Compound	Symmetry	Case	Theory	Remark	E$_{vac}$ − E$_{CBM}$ [eV]
Hf3TiS5Se3	-	neutral Hf vacancy (site 2 of 3) in a sheet, 36-atom cell	hybrid DFT (HSE06)	doubtful	4.9
ErSCl	Pmmn	2D sheet, 2 layers thick	rVV10	-	6.5